Compound  Space group  Case  Functional  Computed bandgap energy [eV]
ordered Mg0.5Cd0.5S0.25Te0.75  Cm, no. 8  (010) surface, slab thickness = 6.7 Å  r2SCAN meta-GGA  2.38
Ta2CrS6  C2/m, no. 12  two-dimensional crystal, number of layers: 1  HSE06+D3(BJ)  0.00
Co2Ni  I4_1/amd, no. 141  (001) surface, slab thickness = 10.3 Å  PBEsol+DMFT  0.00
WTiO4  I4_1md, no. 109  -  HSE12  0.00